Calculated properties

Within r²SCAN, the Ti-Ru-Au compound Ti5Ru4Au (P4/mmm, no. 123) is found to have a worst-axis resistivity scaling figure of merit ρ0 × λ of 31.1 ×10⁻¹⁶ Ω m².